Calculated properties

Task: estimate the r2SCAN on r2SCAN+rVV10 geometries result for a free-standing (001) slab of monoclinic (P21/c) HfO$_2$ with 6 cation layers (HF coverage of 1 per 26 Å² on each side) (remark: not checked against measurements).
Answer: surface energy σ (mean of both faces, relative to the crystal and free HF at 0 K) 0.2 J/m2, relative energy ΔE taking the bulk m-phase (P21/c) and isolated HF at 0 K as zero 49.7 meV per cation and integral adsorption energy per HF, starting from the uncovered film (negative for exothermic uptake) -2.610 eV

Task: estimate the one-shot HSE06 on r2SCAN+rVV10 orbitals and geometries result for a free-standing (001) slab of tetragonal (P42/nmc) ZrO$_2$ with 6 cation layers (Miller indices based on a 3.6 × 3.6 × 5.2 Å unit cell, each surface carrying 2 extra O in peroxide form per 26 Å² cell) (remark: not checked against measurements).
Answer: surface energy σ (mean of both faces, relative to the crystal and free O2 at 0 K) 2.0 J/m2, relative energy ΔE taking the bulk m-phase (P21/c) and isolated O$_2$ at 0 K as zero 632.7 meV per cation, E(parent bulk) − E(monoclinic P21/c bulk) 96.6 meV per cation, oxygen adsorption energy E$_{ads}$ per adatom in the peroxo configuration, with respect to the clean film and O$_2$ (exothermic if negative) 0.585 eV and ionization energy shift with respect to the bare film (referenced to the bulk band edge, average of both faces) 0.22 eV

Q: What does r2SCAN+rVV10 give for an unsupported 3-cation-layer (010) slab cleaved from ferroelectric o-Hf$_{0.5}$Zr$_{0.5}$O$_2$ (Pca21) (polar c axis, layer-by-layer Hf/Zr ordering, no adsorbates) (remark: not checked against measurements; it may have no barrier to the lower form; only metastable)?
A: The surface energy σ (mean of both faces) is 2.5 J/m2, the E − E(bulk monoclinic P21/c) is 1431.6 meV per cation, the E$_{rel}$ with respect to the lowest minimum located for this film is 417 meV per cation and the absolute vacuum-level difference between the two surfaces is 0.15 eV.